Calculated properties

thermal ALD of Co on Co(0001) from Co(tmeda)Cl2, then O3, doses: 10 Pa for 2 s then 100 Pa for 10 s, with 5 s purges, tmeda: tetramethylethylenediamine / a mean-field microkinetic model on rev-vdW-DF2 (worse than guessing on published processes) (remark: this model missed its lab check; may miss an oxide, with no Hubbard U; the model has no sink for the precursor's carbon, so any that stays limits growth; no growth of Co, with solid Co3O4 favoured; that may be false, as this functional puts deposition too far uphill) / net Co growth per cycle (100 °C): 0.00 atoms/nm² / net Co growth per cycle (300 °C): 0.00 atoms/nm² / net Co growth per cycle (400 °C): 0.00 atoms/nm²